DFT results

When rhombohedral Ir3ScGe7 [R-3c] is calculated with DFT-r2SCAN, the plasma frequency is 1.15 eV, the rms electron group velocity at E_F is 3.29 ×10⁵ m/s, the bulk resistivity × electron mean free path is 142 ×10⁻¹⁶ Ω m², the minimum plasma energy ħω_p is 0.90 eV, the maximum plasma frequency is 1.26 eV and the ρ_0λ along the best axis is 115 ×10⁻¹⁶ Ω m².
We ran DFT-r2SCAN on monoclinic Co3ZrP2 [C2/m] and found that its plasma frequency is 1.59 eV, its rms electron group velocity at E_F is 1.78 ×10⁵ m/s, its bulk resistivity × electron mean free path is 39.0 ×10⁻¹⁶ Ω m², its minimum plasma energy ħω_p is 1.07 eV, its maximum plasma frequency is 1.96 eV and its ρ_0λ along the best axis is 27.8 ×10⁻¹⁶ Ω m².
When Mg6Zn5Ga [Cmmm] is calculated with DFT-r2SCAN, the plasma frequency is 8.07 eV, the rms electron group velocity at E_F is 12.1 ×10⁵ m/s, the bulk resistivity × electron mean free path is 9.62 ×10⁻¹⁶ Ω m², the minimum plasma energy ħω_p is 7.94 eV, the maximum plasma frequency is 8.25 eV and the ρ_0λ along the best axis is 9.37 ×10⁻¹⁶ Ω m².
We ran DFT-r2SCAN on orthorhombic Ga3AgCa2 [Fmmm] and found that its plasma frequency is 4.49 eV, its rms electron group velocity at E_F is 6.47 ×10⁵ m/s, its bulk resistivity × electron mean free path is 17.0 ×10⁻¹⁶ Ω m², its minimum plasma energy ħω_p is 3.95 eV, its maximum plasma frequency is 5.38 eV and its ρ_0λ along the best axis is 11.5 ×10⁻¹⁶ Ω m².
We ran DFT-r2SCAN on tetragonal Ga2Pt9Sb [P4/mmm] and found that its plasma frequency is 2.41 eV, its rms electron group velocity at E_F is 2.79 ×10⁵ m/s, its bulk resistivity × electron mean free path is 25.5 ×10⁻¹⁶ Ω m², its minimum plasma energy ħω_p is 2.14 eV, its maximum plasma frequency is 2.53 eV and its ρ_0λ along the best axis is 23.9 ×10⁻¹⁶ Ω m².
When monoclinic InSr3O [C2/m] is calculated with r2SCAN+rVV10, the plasma frequency is 1.89 eV, the rms electron group velocity at E_F is 3.87 ×10⁵ m/s, the bulk resistivity × electron mean free path is 60.6 ×10⁻¹⁶ Ω m², the minimum plasma energy ħω_p is 0.71 eV, the maximum plasma frequency is 3.01 eV and the ρ_0λ along the best axis is 26.5 ×10⁻¹⁶ Ω m².
When tetragonal Am4YN5 [I4/m] is calculated with DFT-r2SCAN, the plasma frequency is 2.27 eV, the rms electron group velocity at E_F is 1.93 ×10⁵ m/s, the bulk resistivity × electron mean free path is 19.6 ×10⁻¹⁶ Ω m², the minimum plasma energy ħω_p is 1.79 eV, the maximum plasma frequency is 3.00 eV and the ρ_0λ along the best axis is 11.9 ×10⁻¹⁶ Ω m².
We ran DFT-r2SCAN on tetragonal Rh2Ti3Hf [P4mm] and found that its plasma frequency is 3.67 eV, its rms electron group velocity at E_F is 4.29 ×10⁵ m/s, its bulk resistivity × electron mean free path is 16.2 ×10⁻¹⁶ Ω m², its minimum plasma energy ħω_p is 3.13 eV, its maximum plasma frequency is 3.91 eV and its ρ_0λ along the best axis is 14.4 ×10⁻¹⁶ Ω m².
When tetragonal GaZn3Ni12 [P4/mmm] is calculated with DFT-r2SCAN, the plasma frequency is 4.59 eV, the rms electron group velocity at E_F is 3.81 ×10⁵ m/s, the bulk resistivity × electron mean free path is 10.4 ×10⁻¹⁶ Ω m², the minimum plasma energy ħω_p is 4.26 eV, the maximum plasma frequency is 4.75 eV and the ρ_0λ along the best axis is 9.57 ×10⁻¹⁶ Ω m².
When TaCo2B2 [I4/mmm] is calculated with DFT-r2SCAN, the plasma frequency is 5.50 eV, the rms electron group velocity at E_F is 4.75 ×10⁵ m/s, the bulk resistivity × electron mean free path is 8.42 ×10⁻¹⁶ Ω m², the minimum plasma energy ħω_p is 4.45 eV, the maximum plasma frequency is 7.16 eV and the ρ_0λ along the best axis is 5.54 ×10⁻¹⁶ Ω m².
When Y2HfAs3 [P-3m1] is calculated with DFT-r2SCAN, the plasma frequency is 3.89 eV, the rms electron group velocity at E_F is 7.41 ×10⁵ m/s, the bulk resistivity × electron mean free path is 24.5 ×10⁻¹⁶ Ω m², the minimum plasma energy ħω_p is 2.89 eV, the maximum plasma frequency is 4.31 eV and the ρ_0λ along the best axis is 20.0 ×10⁻¹⁶ Ω m².
We ran r2SCAN+rVV10 on triclinic AuAg5Te6 [P-1] and found that its plasma frequency is 3.51 eV, its rms electron group velocity at E_F is 6.13 ×10⁵ m/s, its bulk resistivity × electron mean free path is 26.2 ×10⁻¹⁶ Ω m², its minimum plasma energy ħω_p is 2.10 eV, its maximum plasma frequency is 5.12 eV and its ρ_0λ along the best axis is 13.1 ×10⁻¹⁶ Ω m².
We ran DFT-r2SCAN on orthorhombic Sr3Si5 [Fdd2] and found that its plasma frequency is 0.88 eV, its rms electron group velocity at E_F is 2.14 ×10⁵ m/s, its bulk resistivity × electron mean free path is 153 ×10⁻¹⁶ Ω m², its minimum plasma energy ħω_p is 0.69 eV, its maximum plasma frequency is 0.96 eV and its ρ_0λ along the best axis is 129 ×10⁻¹⁶ Ω m².
When monoclinic BiGa [P21/m] is calculated with r2SCAN+rVV10, the plasma frequency is 8.48 eV, the rms electron group velocity at E_F is 13.2 ×10⁵ m/s, the bulk resistivity × electron mean free path is 9.59 ×10⁻¹⁶ Ω m², the minimum plasma energy ħω_p is 4.87 eV, the maximum plasma frequency is 9.83 eV and the ρ_0λ along the best axis is 6.99 ×10⁻¹⁶ Ω m².
When Cu4SBr3 [Pmn21] is calculated with DFT-r2SCAN, the plasma frequency is 1.70 eV, the rms electron group velocity at E_F is 1.94 ×10⁵ m/s, the bulk resistivity × electron mean free path is 34.8 ×10⁻¹⁶ Ω m², the minimum plasma energy ħω_p is 1.34 eV, the maximum plasma frequency is 2.16 eV and the ρ_0λ along the best axis is 22.1 ×10⁻¹⁶ Ω m².
We ran DFT-r2SCAN on tetragonal Sn8RhCa2 [P4/mmm] and found that its plasma frequency is 3.34 eV, its rms electron group velocity at E_F is 6.47 ×10⁵ m/s, its bulk resistivity × electron mean free path is 30.6 ×10⁻¹⁶ Ω m², its minimum plasma energy ħω_p is 2.72 eV, its maximum plasma frequency is 3.62 eV and its ρ_0λ along the best axis is 26.6 ×10⁻¹⁶ Ω m².
We ran r2SCAN+rVV10 on SrAg2TeSe4 [Imma] and found that its plasma frequency is 1.58 eV, its rms electron group velocity at E_F is 3.54 ×10⁵ m/s, its bulk resistivity × electron mean free path is 77.5 ×10⁻¹⁶ Ω m², its minimum plasma energy ħω_p is 1.42 eV, its maximum plasma frequency is 1.67 eV and its ρ_0λ along the best axis is 68.1 ×10⁻¹⁶ Ω m².
When cubic IrCo4Nb [F-43m] is calculated with DFT-r2SCAN, the plasma frequency is 2.97 eV, the rms electron group velocity at E_F is 2.18 ×10⁵ m/s, the bulk resistivity × electron mean free path is 15.0 ×10⁻¹⁶ Ω m² and the spin polarization P of the electric current is 39 %.
We ran DFT-r2SCAN on orthorhombic Mo6WV [Cmmm] and found that its plasma frequency is 7.61 eV, its rms electron group velocity at E_F is 8.56 ×10⁵ m/s, its bulk resistivity × electron mean free path is 7.62 ×10⁻¹⁶ Ω m², its minimum plasma energy ħω_p is 7.42 eV, its maximum plasma frequency is 7.75 eV and its ρ_0λ along the best axis is 7.39 ×10⁻¹⁶ Ω m².
We ran DFT-r2SCAN on cubic Ga12Y4Ge [Im-3m] and found that its plasma frequency is 4.34 eV, its rms electron group velocity at E_F is 4.97 ×10⁵ m/s and its bulk resistivity × electron mean free path is 15.2 ×10⁻¹⁶ Ω m².
When orthorhombic MnCrW [Imma] is calculated with DFT-r2SCAN, the plasma frequency is 2.65 eV, the rms electron group velocity at E_F is 1.87 ×10⁵ m/s, the bulk resistivity × electron mean free path is 14.2 ×10⁻¹⁶ Ω m², the minimum plasma energy ħω_p is 2.49 eV, the maximum plasma frequency is 2.73 eV and the ρ_0λ along the best axis is 13.7 ×10⁻¹⁶ Ω m².
We ran DFT-r2SCAN on triclinic ZrMg5 [P-1] and found that its plasma frequency is 4.23 eV, its rms electron group velocity at E_F is 5.05 ×10⁵ m/s, its bulk resistivity × electron mean free path is 14.9 ×10⁻¹⁶ Ω m², its minimum plasma energy ħω_p is 3.62 eV, its maximum plasma frequency is 4.92 eV and its ρ_0λ along the best axis is 11.5 ×10⁻¹⁶ Ω m².
When tetragonal Zn2AuSc3 [P4/mmm] is calculated with DFT-r2SCAN, the plasma frequency is 4.09 eV, the rms electron group velocity at E_F is 4.30 ×10⁵ m/s, the bulk resistivity × electron mean free path is 13.3 ×10⁻¹⁶ Ω m², the minimum plasma energy ħω_p is 3.73 eV, the maximum plasma frequency is 4.26 eV and the ρ_0λ along the best axis is 12.5 ×10⁻¹⁶ Ω m².
We ran DFT-r2SCAN on tetragonal InZn2MgAc [I-4m2] and found that its plasma frequency is 4.55 eV, its rms electron group velocity at E_F is 6.40 ×10⁵ m/s, its bulk resistivity × electron mean free path is 16.3 ×10⁻¹⁶ Ω m², its minimum plasma energy ħω_p is 4.52 eV, its maximum plasma frequency is 4.60 eV and its ρ_0λ along the best axis is 16.1 ×10⁻¹⁶ Ω m².